First-principles data

A (10-10)-oriented slab of Pd2ScSn (about 12 Å thick (on the ordered crystal's own axes), with Pt for the outermost Pd) was studied in DFT (r2SCAN), where its work function equals 4.0 eV.

The (10-10) surface plane of hexagonal GaSn2Y6 [P-62m] (14.2 Å film) was studied in DFT-PBEsol, where its work function equals 3.1 eV.

Within DFT-PBEsol, the (100) surface plane of tetragonal CuHf2In [I4/mmm] (11.0 Å film) is found to have a work function of 4.1 eV.

The (0001) surface plane of hexagonal CoMn3 [P6_3/mmc] (3.9 Å film) was studied in DFT (r2SCAN), where its work function equals 5.1 eV.

A (001) film of BaNiSi (about 8 Å thick (on the ordered crystal's own axes)) was studied in DFT-PBEsol, where its work function equals 4.0 eV.

Within vdW-DF3-opt1, the (100) surface of La6PtZn5 [Cmmm] (7.8 Å film) is found to have a work function of 3.3 eV.

The (0001) surface plane of hexagonal TiZn3 [P6_3/mmc] (8.5 Å film) was studied in DFT (r2SCAN), where its work function equals 4.0 eV.

Within hybrid DFT (HSE06), a (001) film of MoNiB2 (about 13 Å thick (on the ordered crystal's own axes), with Pt for the outermost Ni) is found to have a work function of 5.1 eV.